Simulation summary

AlN, antisite Al on the N sublattice (Al_N), net spin 3 μB at charge +1 and 2 μB at charge 0 by r²SCAN (remark: such energies were too low in their lab check) → vertical emission energy if radiative (electron capture at charge +1) 1.19 eV, vertical photoionization energy (electron release from charge 0) 2.73 eV, vertical emission energy if radiative (hole capture at charge 0) 2.18 eV, vertical photoionization energy (hole release from charge +1) 3.72 eV
the aqueous equilibrium [Ir(H2O)6]³⁺ + C2O4²⁻ ⇌ [Ir(C2O4)(H2O)4]⁺ + 2 H2O, ligand, in any protonation state: oxalate by PBE0-D3(BJ)/SMD//B3LYP-D4 with 12 explicit outer waters (remark: the same calculation in ωB97M-V/SMD missed its lab check; the method's mean absolute error on like measurements is 3.3 log units) → log10 of the binding constant at 25 °C 12.9
pristine p(2×2)-reconstructed Ge(100) with buckled dimers, C atom (bonded to H, 2 C and Hf; one of 5 alike) of intact adsorbed HfCp(NMe2)3, coverage 0.78 per nm² by r2SCAN ΔSCF on r2SCAN+rVV10 geometries (remark: not checked against measurements; partly dissociated, with a bond stretched by over 18%) → initial-state part of the C 1s shift (relative to C bonded to H, 2 C and Hf in gaseous HfCp(NMe2)3) 1.70 eV
gas-phase reaction MoO2(acac)2 + SiH(NH2)3 → MoH(O)(OSi(NH2)3)(acac)2, second reactant: a molecular model of a hydride on nitride; surface modeled: silicon nitride; acac: acetylacetonate by ωB97X-D3(BJ) → activation entropy at 298 K and 1 bar (from separated reactants, singlet path) -204.2 J/(mol K), zero-point contribution to the activation enthalpy (from separated reactants, singlet path) 8.4 kJ/mol
Si(100)-(2×1) with H-saturated dimers (1 H on each dimer Si), recoil ejection of H from the surface, kick 50° from the outward normal at a random open azimuth to the H atom, which has 1 H-Si bond to the surface and is outermost, 1.18 nm² cell at 0 K, one trajectory after a recoil of 4.711 eV by r2SCAN molecular dynamics → kinetic energy of the H along the normal (at 3.23 fs) 0.87 eV, kinetic energy of the H along the normal (at 8.68 fs) 0.22 eV, kinetic energy of the H along the normal (at 17.24 fs) 0.14 eV, kinetic energy of the H along the normal (at 28.52 fs) 0.08 eV, kinetic energy of the H along the normal (at 41.24 fs) 0.07 eV, kinetic energy of the H along the normal (at 55.23 fs) 0.06 eV
rutile (TiO2), Ru replacing Ti (Ru_Ti), charge +3, spin 1/2, about Cs symmetry, nucleus: O with 3 Ti at 1.93 to 2.03 Å, 3.56 Å from the atom with the most spin, mean of 2 alike by DD-PBE0 on HSE06 geometries → isotropic ¹⁷O hyperfine coupling a -1.21 MHz, axial ¹⁷O hyperfine coupling b (A∥ = a + 2b) -1.97 MHz, quadrupole coupling eQVzz/h of ¹⁷O -1.39 MHz, net spin on the atom (in its Voronoi cell) 0.010 electrons
Hf(NH3)F2 on Hf/N-terminated HfN(100) by r2SCAN+rVV10//rev-vdW-DF2 (remark: the same calculation in rev-vdW-DF2 missed its lab check; some starts fell apart, so it may be short-lived) → formation energy (against Hf(s), HF(g), NH3(g) and H2(g)) -5.84 eV
restructured a-Si3N4 bearing F and NH, with 1.7 HF nm⁻² adsorbed, 1.16 nm² cell by r2SCAN+rVV10 (remark: a rebuilt layer, which a real surface needn't reach; one patch of a glass that a learned potential made) → shift of the vacuum level from the unmodified surface (against the potential deep in the slab) -0.36 eV
Ga-Zn-O in the amorphous phase (Ga:Zn at. ratio 5:1), O atom (bonded to 3 Ga; 2.90 Å from the defect) at interstitial H (charge -1; as H on metal; nearest metals Ga at 1.5 Å, Zn at 2.0 Å, Ga at 3.0 Å, Ga at 3.3 Å and Ga at 3.3 Å) by r²SCAN (remark: such values missed their lab check; a learned potential made the glass; usually not the lowest form at this charge; includes a lasting rearrangement of the glass) → quadrupole coupling C_Q of ¹⁷O 6.29 MHz, field-gradient asymmetry η 0.45
ZnTe:Al (F-43m, N_Al = 5.6×10²⁰ cm⁻³, 3.12% of Zn sites), periodic array of neutral dopants, at the undoped r2SCAN+rVV10 lattice, no spin-orbit coupling by LAK on r2SCAN geometries (remark: not checked against measurements) → band velocity relative to the undoped band's (corrected for the array's band folding, at the Fermi surface) 0.98, spectral weight kept by the unfolded band (at the Fermi surface) 97 %, share of the band on Al (at the Fermi surface) 8.2 %, share of the band on the replaced atom before doping (at the Fermi surface) 1.7 %
MgZn7Se8 (space group F-43m), Li on Mg's site, an ordered alloy by DD-RSH-CAM (remark: a further charge may be stable; this method missed its lab check) → highest stable charge 1 e, lowest stable charge -1 e
(001)-oriented polar orthorhombic Hf0.5Zr0.5O2 (space group Pca2_1) between short-circuited titanium-terminated TiN(111) electrodes, 8 cation planes thick, ordered alloy, rock-salt TiN strained to fit the film, abrupt single-domain model, polarization counted from cubic fluorite, with Y in place of all the outermost cations and 1/2 O removed for each outermost cation at its top interface, polarized away from the top interface, at the interface that the polarization points toward by r2SCAN+rVV10 (remark: not checked against measurements; the film became distorted at an interface; the film reconstructed here) → areal density of contacts from the film's Zr to the electrode's Ti 13.9 per nm², shortest length of contacts from the film's Zr to the electrode's Ti 2.90 Å, mean length of contacts from the film's Zr to the electrode's Ti 3.38 Å
Al(111) clean surface, reaction Ru(dmbd)(CO)3 → Ru(dmbd)(CO)2* + CO* (dissociative adsorption; dmbd = 2,3-dimethylbutadiene), 1.10 nm² cell by rev-vdW-DF2//r2SCAN+rVV10 (remark: not checked against measurements; a bond of the adsorbed molecule has already changed) → adsorption energy before reaction (negative if bound) -0.44 eV
V_Al + 2 H near the a-Al2O3/a-InGaZnO4 interface, 1.8 Å into the amorphous Al2O3 from interface 1 by TASK (remark: one site in one model; one charge is only metastable; the glass itself may hold the carrier; the same calculation in HSE06 missed its lab check) → transition level above valence band of amorphous InGaZnO4 (+1/0) -0.55 eV, transition level above valence band of amorphous InGaZnO4 (0/-1) -0.09 eV
step HCOOH* → HCOO* + H* on hfac-precovered Ru(0001) (1.3 hfac/nm²), 1.59 nm² cell, hfac: hexafluoroacetylacetonate by RPBE//rev-vdW-DF2 → reverse activation barrier from the separately adsorbed products 1.21 eV
gaseous CuCp(PH3), name: (cyclopentadienyl)(phosphine)copper by CCSD(T)//ωB97X-D3(BJ) (remark: not checked against measurements) → vertical ionization energy 7.50 eV, adiabatic ionization energy 7.31 eV